First-principles data

crystal, symmetry, system, method, remark, result
InGa2P3, Cmc21, -2.4% biaxial strain in the (100) plane, PBEsol, doubtful, static dielectric constant κ 12.6
NbVFe, Imma, -, PBEsol, -, bulk modulus B 233 GPa
ordered Zn0.5Cd0.5Al1.5Ga0.5O4, P-1, -, r²SCAN+D3(BJ), -, energy relative to the composition-weighted average of ZnCdGa4O8 and ZnCdAl4O8 in their C2/m forms 8.119 meV atom⁻¹
BaRh2Sb, R-3m, -, HSE06, -, bulk modulus B 74 GPa